Computed values

## C19H13ClO in Pc
r2SCAN+rVV10 results
average QTAIM atomic volume of C: 10.6 Å³
average QTAIM atomic volume of H: 6.4 Å³
average QTAIM atomic volume of O: 16.6 Å³
average QTAIM atomic volume of Cl: 32.5 Å³

## TeAt3 in C2/m
r2SCAN+rVV10 results
average QTAIM atomic volume of Te: 34.2 Å³
average QTAIM atomic volume of At: 48.3 Å³

## C13H18N2O in P21
r2SCAN+rVV10 results
average QTAIM atomic volume of C: 9.4 Å³
average QTAIM atomic volume of H: 6.3 Å³
average QTAIM atomic volume of O: 17.2 Å³
average QTAIM atomic volume of N: 12.6 Å³

## Sr2TmReO6 in Fm-3m
DFT-r2SCAN results
average QTAIM atomic volume of Sr: 17.3 Å³
average QTAIM atomic volume of Tm: 11.3 Å³
average QTAIM atomic volume of Re: 9.9 Å³
average QTAIM atomic volume of O: 13.7 Å³

## C30H18N10PtS6 in P-1
r2SCAN+rVV10 results
average QTAIM atomic volume of Pt: 16.0 Å³
average QTAIM atomic volume of C: 10.2 Å³
average QTAIM atomic volume of N: 18.6 Å³
average QTAIM atomic volume of H: 5.8 Å³
average QTAIM atomic volume of S: 24.7 Å³

## HfZrCN in R3m
DFT-r2SCAN results
average QTAIM atomic volume of Hf: 11.1 Å³
average QTAIM atomic volume of Zr: 11.4 Å³
average QTAIM atomic volume of C: 13.9 Å³
average QTAIM atomic volume of N: 12.9 Å³

## Sr2Bi2O5 in P21/m
DFT-r2SCAN results
average QTAIM atomic volume of Sr: 17.6 Å³
average QTAIM atomic volume of Bi: 24.2 Å³
average QTAIM atomic volume of O: 17.4 Å³

## K2As2Se3S in P1
r2SCAN+rVV10 results
average QTAIM atomic volume of K: 21.8 Å³
average QTAIM atomic volume of As: 24.2 Å³
average QTAIM atomic volume of Se: 36.9 Å³
average QTAIM atomic volume of S: 34.7 Å³

## Ba2SnS5 in P21/c
r2SCAN+rVV10 results
average QTAIM atomic volume of Ba: 26.3 Å³
average QTAIM atomic volume of Sn: 17.6 Å³
average QTAIM atomic volume of S: 29.0 Å³

## BaRhPtBi2 in P21/m
r2SCAN+rVV10 results
average QTAIM atomic volume of Ba: 26.2 Å³
average QTAIM atomic volume of Rh: 22.3 Å³
average QTAIM atomic volume of Pt: 27.2 Å³
average QTAIM atomic volume of Bi: 25.7 Å³

## ZrNbFe2 in Fm-3m
DFT-r2SCAN results
average QTAIM atomic volume of Zr: 13.5 Å³
average QTAIM atomic volume of Nb: 16.0 Å³
average QTAIM atomic volume of Fe: 15.9 Å³

## Zn2Ga2Sn in I4/mmm
DFT-r2SCAN results
average QTAIM atomic volume of Zn: 16.2 Å³
average QTAIM atomic volume of Ga: 17.9 Å³
average QTAIM atomic volume of Sn: 25.4 Å³

## EuAgP in P63/mmc
DFT-r2SCAN results
average QTAIM atomic volume of Eu: 19.8 Å³
average QTAIM atomic volume of Ag: 21.1 Å³
average QTAIM atomic volume of P: 25.5 Å³

## Ca8Bi3Sb3 in C2
r2SCAN+rVV10 results
average QTAIM atomic volume of Ca: 15.5 Å³
average QTAIM atomic volume of Bi: 51.5 Å³
average QTAIM atomic volume of Sb: 50.4 Å³

## Mn24Fe5 in Fmm2
DFT-r2SCAN results
average QTAIM atomic volume of Mn: 13.6 Å³
average QTAIM atomic volume of Fe: 14.0 Å³

## TiV14Mo in Cmmm
DFT-r2SCAN results
average QTAIM atomic volume of Ti: 11.2 Å³
average QTAIM atomic volume of V: 13.6 Å³
average QTAIM atomic volume of Mo: 20.5 Å³

## Y4TeSeS2 in P2/m
DFT-r2SCAN results
average QTAIM atomic volume of Y: 16.1 Å³
average QTAIM atomic volume of Te: 38.4 Å³
average QTAIM atomic volume of Se: 32.7 Å³
average QTAIM atomic volume of S: 27.6 Å³

## Ta5Mo3 in C2/m
DFT-r2SCAN results
average QTAIM atomic volume of Ta: 16.6 Å³
average QTAIM atomic volume of Mo: 17.6 Å³

## Ba2SrSeO6 in Fm-3m
DFT-r2SCAN results
average QTAIM atomic volume of Ba: 23.1 Å³
average QTAIM atomic volume of Sr: 14.7 Å³
average QTAIM atomic volume of Se: 6.2 Å³
average QTAIM atomic volume of O: 13.3 Å³

## C6H6BrCdNO3 in P-1
r2SCAN+rVV10 results
average QTAIM atomic volume of N: 13.6 Å³
average QTAIM atomic volume of H: 4.8 Å³
average QTAIM atomic volume of Cd: 16.3 Å³
average QTAIM atomic volume of C: 9.4 Å³
average QTAIM atomic volume of O: 18.1 Å³
average QTAIM atomic volume of Br: 38.6 Å³

## Y6IrS5 in C2/m
DFT-r2SCAN results
average QTAIM atomic volume of Y: 15.2 Å³
average QTAIM atomic volume of Ir: 34.5 Å³
average QTAIM atomic volume of S: 27.7 Å³

## PdV2O6 in C2/c
DFT-r2SCAN results
average QTAIM atomic volume of Pd: 15.2 Å³
average QTAIM atomic volume of V: 7.6 Å³
average QTAIM atomic volume of O: 15.5 Å³

## SrCaAuZn in Amm2
DFT-r2SCAN results
average QTAIM atomic volume of Sr: 21.7 Å³
average QTAIM atomic volume of Ca: 17.2 Å³
average QTAIM atomic volume of Au: 40.2 Å³
average QTAIM atomic volume of Zn: 33.0 Å³

## ScIn2S4 in Imma
DFT-r2SCAN results
average QTAIM atomic volume of Sc: 10.5 Å³
average QTAIM atomic volume of In: 18.9 Å³
average QTAIM atomic volume of S: 28.8 Å³

## V4C3As in P63/mmc
DFT-r2SCAN results
average QTAIM atomic volume of V: 8.0 Å³
average QTAIM atomic volume of C: 10.8 Å³
average QTAIM atomic volume of As: 17.8 Å³

## LiMn2SbO6 in R3
r2SCAN+U results
average QTAIM atomic volume of Li: 3.3 Å³
average QTAIM atomic volume of Mn: 8.3 Å³
average QTAIM atomic volume of Sb: 9.0 Å³
average QTAIM atomic volume of O: 13.2 Å³

## LaRh5Ge2 in Immm
DFT-r2SCAN results
average QTAIM atomic volume of La: 20.5 Å³
average QTAIM atomic volume of Rh: 17.4 Å³
average QTAIM atomic volume of Ge: 13.3 Å³

## Y2ScAl in Imm2
DFT-r2SCAN results
average QTAIM atomic volume of Y: 21.6 Å³
average QTAIM atomic volume of Sc: 20.1 Å³
average QTAIM atomic volume of Al: 37.5 Å³

## Y3Ni4In4 in Immm
DFT-r2SCAN results
average QTAIM atomic volume of Y: 16.3 Å³
average QTAIM atomic volume of Ni: 19.5 Å³
average QTAIM atomic volume of In: 22.3 Å³

## CaAg6Al4 in P-6m2
DFT-r2SCAN results
average QTAIM atomic volume of Ca: 15.1 Å³
average QTAIM atomic volume of Ag: 23.3 Å³
average QTAIM atomic volume of Al: 12.4 Å³

## La2Pd5Sn in I4mm
DFT-r2SCAN results
average QTAIM atomic volume of La: 20.6 Å³
average QTAIM atomic volume of Pd: 20.9 Å³
average QTAIM atomic volume of Sn: 23.2 Å³

## K4Np3PuS8 in R-3m
r2SCAN+rVV10 results
average QTAIM atomic volume of K: 21.0 Å³
average QTAIM atomic volume of Np: 21.2 Å³
average QTAIM atomic volume of Pu: 21.0 Å³
average QTAIM atomic volume of S: 32.9 Å³